Compound	System	Theory	Remark	Saddle-point energy with respect to the gaseous reactant [eV]
reaction RuCp2* → Ru(cyclo[CCHCHCHCH])(Cp)* + H* on Ru(10-15) precovered with 8.9 CO per nm²	1.69 nm² cell	optB88-vdW//rev-vdW-DF2	the same calculation in rev-vdW-DF2 missed its lab check on clean surfaces' barriers; any barrier to entering the layer is left out	-0.51